DFT results

We ran HSE06 on a Nb-for-Mg substitution (Nb_Mg) in MgO (charge +1, spin 1, about D4h symmetry, nucleus: Nb with 6 O at 2.11 to 2.18 Å, part of the defect and with the most spin) and found that its integrated spin magnetization in the atom's Voronoi volume is 1.502 electrons, its atomic s spin population ρs (PAW sphere) is 0.010 electrons, its integrated p spin density inside the atomic PAW sphere is 0.011 electrons and its d-orbital spin population in the atom's PAW sphere is 1.464 electrons.